crystal & symmetry & system & method & remark & result \\
\hline
monoclinic HfO$_2$ & - & Mo at an interstitial site (Mo$_{i}$), in the lowest form on its migration path & DFT-r2SCAN & a rival form or path lies close; the supercell may bias an open shell's anisotropy; not checked against measurements & lowest principal value of the elastic dipole (positive if it expands the crystal) (charge +2, Fermi level at the valence band top) -3.4 eV; middle principal value of the elastic dipole (positive if it expands the crystal) (charge +2, Fermi level at the valence band top) 14.4 eV; highest principal value of the elastic dipole (positive if it expands the crystal) (charge +2, Fermi level at the valence band top) 22.6 eV \\
orthorhombic NbNiAs$_2$ & #62 & r2SCAN structure, axes b < a < c & LAK & - & ballistic conductance per area (across the (111) plane) 0.322 ×10¹⁵ S/m² \\
Ag_6 cluster on the bare buckled-dimer Ge(100) surface in its p(2×2) cell & - & unreacted with the surface & rev-vdW-DF2 & the same calculation in r2SCAN+rVV10 missed its lab check; may include a change of the surface itself; an atom lies within the surface & energy of the heaped or upright form less the flat-lying form 0.36 eV \\
gas-phase reaction Al2(CH3CH(CH2)CH3)6 → 2 Al(CH3CH(CH2)CH3)3 & - & - & ωB97M-V//PBE0-D3(BJ) & not checked against measurements & dissociation enthalpy at 298 K 77.3 kJ/mol \\
bare W(110) surface & - & bis(tert-butylimido)bis(dimethylamido)molybdenum adsorbed on a full inhibitor layer of pyridine (bound by pyridine → C5H4N* + ½ H2; 4.7 per nm²), 1.48 nm² cell & rev-vdW-DF2//r2SCAN+rVV10 & not checked against measurements & molecular adsorption energy (negative if bound) -0.62 eV \\
hydroxylated monoclinic ZrO2(-111), with 4.5 bridging OH per nm² & - & reaction O-H* + MoO2Cl2 → O-MoO2Cl* + HCl, 1.33 nm² cell, gas at 10 Pa & transition-state theory on ωB97M-V//r2SCAN+rVV10 & not checked against measurements & Arrhenius activation energy of desorption of the gaseous product (250 °C) 0.54 eV; log10 of the rate constant of desorption of the gaseous product in s⁻¹ (250 °C) 10.2 \\
defective monoclinic HfO$_2$ (P21/c) containing non-charge-compensated O vacancies, 1.56% of O sites & - & clamped to the polar phase's (111) plane at -2% biaxial strain, in its own lowest orientation, Hf32O63 cell & DFT-PBEsol & not checked against measurements; the monoclinic phase is strongly distorted & computed band gap (counting any defect levels) 1.81 eV \\
aqueous cleavage of the Si-O bond of SiF2-O in the ring SiF2O(SiH2O)4 (a cluster model of SiO2) by H3PO4 & - & 3 further explicit waters, etchant at 1 mol/L, associative path & ωB97M-V/C-PCM//B3LYP-D4 & this method missed its lab check; the change with temperature is unreliable & log10 of the Eyring rate per bond in s⁻¹ (80 °C, 1 mol/L of etchant) 2.8; log10 of the Eyring rate per bond in s⁻¹ (160 °C, 1 mol/L of etchant) 2.6 \\
amorphous In-Zn oxide (In:Zn = 1:3) & - & O atom (bonded to 4 Zn; 3.85 Å from the defect) at interstitial H (charge +1; as a hydroxyl; nearest metals Zn at 2.3 Å, In at 2.7 Å, Zn at 2.7 Å, Zn at 2.8 Å and In at 2.8 Å) & DFT-r2SCAN & such values missed their lab check; a learned potential made the glass; the sign means little, as η is near 1 & quadrupole coupling C_Q of ¹⁷O 2.06 MHz; field-gradient asymmetry η 0.95 \\
wurtzite GaN with Be on 16.7% of the cation sites and Zr on 16.7% of the cation sites & - & stress-free, one quasi-random Ga32Be8Zr8N48 cell & DFT (LDA) & not checked against measurements & electromechanical coupling kt² 10.3 % \\
bare Cu(111) surface & - & full inhibitor layer of acetic acid (bound by AcOH → C2H3O2* + ½ H2), 1.48 nm² cell, 6.7 molecules per nm² & r2SCAN+rVV10 & this method missed its lab check on layers' densities and losses & mean reaction energy per molecule -0.89 eV; reaction energy of putting back the most weakly held molecule -0.86 eV \\
orthorhombic LuRuB$_2$ & #62 & r2SCAN structure, axes b < a < c & HSE06 + Boltzmann transport with a constant mean free path & not checked against measurements & transverse orbital magnetoresistance Δρ/ρ (averaged over three axes, with field times mean free path at 100 T nm) 1.8 %; transverse orbital magnetoresistance Δρ/ρ (averaged over three axes, with field times mean free path at 1000 T nm) 60 %; longitudinal orbital magnetoresistance Δρ/ρ (averaged over three axes, with field times mean free path at 100 T nm) 0.80 %; longitudinal orbital magnetoresistance Δρ/ρ (averaged over three axes, with field times mean free path at 1000 T nm) 16 % \\
amorphous ternary oxide containing gallium and zinc in a mole ratio of 5 to 1 & - & Ga atom (bonded to 4 O at 1.82 to 1.89 Å), defect-free, quenched sample 2 & HSE06 on r2SCAN geometries & such values missed their lab check; a learned potential made the glass; the sign means little, as η is near 1 & quadrupole coupling C_Q of ⁷¹Ga -9.4 MHz \\
monoclinic InGaZnO$_4$ & #10 & Sn–Zn defect pair (Sn$_{Ga}$–Zn$_{Ga}$), with its cations ordered, in its lowest form at each charge & HSEsol & not checked against measurements & lowest principal value of the elastic dipole (positive if it expands the crystal) (charge 0) 9.9 eV; middle principal value of the elastic dipole (positive if it expands the crystal) (charge 0) 11.7 eV; highest principal value of the elastic dipole (positive if it expands the crystal) (charge 0) 11.7 eV \\
aqueous-phase C$_4$H$_{14}$N$_3$⁺ & - & singlet, protonated at amine N; ligand, in any protonation state: diethylenetriamine & B3LYP-D4/C-PCM with no outer waters & - & highest harmonic wavenumber 3580 cm-1 \\
gas-phase dissociation SnMe3Ph⁺ → SnMe3 + Ph⁺ & - & - & ωB97M-V//ωB97X-D3(BJ) & not checked against measurements & dissociation energy at 0 K 3.10 eV \\
corundum (Al$_2$O$_3$) & - & Zr–H defect pair (Zr$_{Al}$–H$_{i}$), charge -1, C3 symmetry, atom: the defect's H, with 1 Al, 1 Zr and 2 O as neighbours & DFT-r2SCAN & - & single-atom (Einstein) wavenumber (stiffest axis, with all other atoms held) 2304 cm-1; single-atom (Einstein) wavenumber (middle axis, with all other atoms held) 1168 cm-1; single-atom (Einstein) wavenumber (softest axis, with all other atoms held) 1157 cm-1 \\
Hf/N-terminated HfN(100) with adsorbed CH$_2$NH$_2$ & - & - & rev-vdW-DF2 & the program warned about an electronic state & shortest bond from adsorbate C to surface Hf 2.37 Å; shortest bond from adsorbate N to surface Hf 2.39 Å; longest C-H bond length within the adsorbate 1.11 Å; C-N bond length within the adsorbate 1.53 Å; N-H bond length within the adsorbate 1.03 Å \\
a 2-atom Co cluster on bare β-Si3N4(0001) & - & lowest flat-lying form & r2SCAN+rVV10 & the surface is metastable, as it has a lower form & shortest Co-Co distance within the cluster 2.38 Å; shortest distance to a surface N atom 1.84 Å; net Bader charge on the cluster 0.97 e; net Hirshfeld spin moment on the cluster 4.1 μB; adhesion energy against the free cluster frozen in this shape (positive if bound) 6.90 eV \\
cubic ZnSe & #216 & substitutional N solute on the Se site at a coherent (111) twin boundary, a rotation twin, charge -1 & DFT-r2SCAN & - & Bader charge of N (on the site nearest the fault plane) -1.48 e; distance from N to its nearest atom (on the site nearest the fault plane) 1.962 Å; Bader charge of N (far from the fault) -1.47 e; distance from N to its nearest atom (far from the fault) 1.961 Å \\
gaseous CH3CH2CHCHO & - & - & ωB97M-V//ωB97X-D3(BJ) & not checked against measurements & adiabatic electron affinity 1.62 eV \\
Al(CH$_3$)$_2$Cl* on Rh(111) & - & - & optB88-vdW//rev-vdW-DF2 & the same calculation in rev-vdW-DF2 missed its lab check; some starts fell apart, so it may be short-lived & adsorption energy (negative if bound) -1.91 eV; formation energy (against Al(s), CH4(g), HCl(g) and H2(g)) -1.98 eV \\
one Zn atom on free-standing graphene with a divacancy & - & - & r2SCAN+rVV10 & this method missed its lab check & binding energy (at its deepest site, against the free atom, positive if bound) 3.30 eV; energy relative to the free atom (at the transition state for passing through) 0.03 eV; energy relative to bulk Zn (at its deepest site) -1.62 eV; energy relative to bulk Zn (at the transition state for passing through) 1.71 eV; energy relative to an adatom on the pristine sheet (at its deepest site) -3.16 eV; energy relative to an adatom on the pristine sheet (at the transition state for passing through) 0.17 eV \\
gas-phase reaction Al(CH3CH(CH2)CH3)2(CH3O) → Al(CH3CH(CH2)CH3)(CH3O)(CH3) + CH3CHCH2 & - & - & rev-vdW-DF2//PBE0-D3(BJ) & the same calculation in ωB97M-V missed its lab check on main-group barriers & activation enthalpy at 298 K (one step) 138.5 kJ/mol \\
amorphous ternary oxide containing indium and gallium in a mole ratio of 1 to 1 & - & O atom (bonded to 1 In and 2 Ga; 3.10 Å from the defect) at interstitial H (charge +1; as a hydroxyl; nearest metals In at 2.7 Å, Ga at 2.7 Å, In at 2.7 Å, Ga at 2.8 Å and In at 2.9 Å) & HSE06 on r2SCAN geometries & such values missed their lab check; a learned potential made the glass; includes a lasting rearrangement of the glass & quadrupole coupling C_Q of ¹⁷O 3.87 MHz \\
N on O's site in a stack of amorphous ZrO2 between TiN(001) electrodes with 5.2 more O per nm² & - & 9.7 Å from the electrode's outer plane at interface 2, in the amorphous ZrO2, at a site bonded to 4 Zr, 8.6×10¹³ per cm² & LAK & one site in one model; the defect moves or rebonds away from this site; not checked against measurements & formation energy at the electrode's Fermi level (against N2 molecules and O2 molecules) 4.07 eV \\
aqueous complexation reaction [Fe(NH$_2$OH)$_2$(H$_2$O)$_4$]3+ + NH$_2$OH = [Fe(NH$_2$OH)$_3$(H$_2$O)$_3$]3+ + H$_2$O & - & ligand, in any protonation state: hydroxylamine & r2SCAN-D4/SMD//B3LYP-D4 with no outer waters & the same calculation in ωB97M-V/SMD missed its lab check; the method's mean absolute error on like measurements is 8.8 log units & log10 of the binding constant at 25 °C 6.9 \\
amorphous SiO$_2$ surface with an OH density of 4.1 nm⁻² & - & (benzene)(1,3-cyclohexadiene)ruthenium adsorbed, 1.45 nm² cell & HSE06-D3(BJ)//r2SCAN+rVV10 & not checked against measurements; one patch of a glass that a learned potential made; the slab has a lower form & molecular adsorption energy (negative if bound) -1.19 eV \\
P42/nmc tetragonal HfO$_2$, Sc on 12.5% of cation sites, compensating O vacancies on 3.12% of O sites & - & clamped to the polar phase's (111) plane at 0% biaxial strain, in its own lowest orientation, one quasi-random Hf28Sc4O62 cell & r2SCAN+rVV10 & the tetragonal cell is distorted, and is tetragonal only on average & effective coordination number of Sc 5.7; mean bond length of Sc 2.123 Å; effective coordination number of Hf 6.7; mean bond length of Hf 2.138 Å; effective coordination number of O 3.4; mean bond length of O 2.139 Å \\
gaseous CuCl(NH2) & - & name: amidochlorocopper & B2GP-PLYP-D3(BJ)//ωB97X-D3(BJ) & not checked against measurements; an electronic state is unsure; lacks the spin-orbit correction & vertical ionization energy 9.92 eV \\
NiAl & Pm-3m & step along [010] on the Al-ended (100) surface, unreconstructed, one layer high, from the vicinal (201) surface with terraces 5.7 Å wide, lowest-energy edge termination in PBEsol at midway chemical potentials, whose least coordinated atom is Al with 8 neighbours, with 0.5 fewer Al atoms per period than the crystal and its terraces would have, for the Ni atom with 10 neighbours within 2.98 Å & DFT-PBEsol & - & outward displacement from the bulk site (normal to the vicinal surface) -0.13 Å; mean change in its bond lengths from the bulk -2.4 %; centre of its occupied d states (relative to the Fermi level) -2.12 eV \\
amorphous In$_2$O$_3$ & - & In atom (neighbours O at 2.08, 2.09, 2.12, 2.28 and 2.38 Å; nearest metal In at 3.29 Å; 4.12 Å from the defect) at an O vacancy (charge +1; the missing O was bonded to 4 In; nearest metals In at 1.9 Å, In at 2.2 Å, In at 2.3 Å, In at 2.6 Å and In at 3.6 Å) & DFT-r2SCAN & a learned potential made the glass; it may ionize in a larger cell; this form is never the stable one in HSE06 & net s spin on the atom (in its PAW sphere) 0.007 electrons; net p spin on the atom (in its PAW sphere) 0.000 electrons; net d spin on the atom (in its PAW sphere) 0.001 electrons \\